PET-OMat-S (machine-learned potential) run on TiRhPtIn (I-4m2) finished: bulk modulus = 169 GPa
SOGGA run on Ga2InN2As (P3m1) finished: bulk modulus = 111 GPa